First-principles data

Q: What does rev-vdW-DF2//r²SCAN+rVV10 give for the reaction O-Hf(C5H5)(NMe2)2* + H → O-Hf(C5H5)(NMe2)* + HNMe2 (ligand's removal by a hydrogen atom; following O-H* + HfCp(NMe2)3 → O-Hf(C5H5)(NMe2)2* + HNMe2; the grafted Hf is bonded to one O of the surface) on SiO2(101) surface (α-cristobalite) bearing 4.9 OH/nm² as single silanols (slab model with a 1.63 nm² lateral cell) (remark: not checked against measurements; the surface has already gained unpaired spins)?
A: The transition-state energy relative to the adsorbed state is 0.22 eV.